DFT results

hydrogen at a Σ7 (321)[1̄11] symmetrical tilt grain boundary in body-centered cubic molybdenum (at interstitial sites, 2.69 atoms nm⁻² of solute) was studied in r2SCAN + Landauer transport (remark: this method missed its lab check on pure metals' clean boundaries; may not be converged), where its added area-specific resistance vs. the undoped boundary equals 0.006 fΩ m², its area-normalized resistance equals 0.772 fΩ m², its average probability of electron reflection equals 47.9 % and its Landauer G/A equals 0.6201 ×10¹⁵ S/m².